O$_2$ interstitial in amorphous InGaZnO$_4$ with a low mass density of 5.24 g cm⁻³, charge 0, as a triplet O2 molecule, with O bonded to no metal, and O bonded to Zn at 2.40 Å
functional: r²SCAN
remark: a learned potential made the glass
O–O bond length: 1.213 Å
harmonic frequency of the defect's highest localized mode with the host clamped: 1530 cm-1
mean q$_{Bader}$ of that O: -0.04 e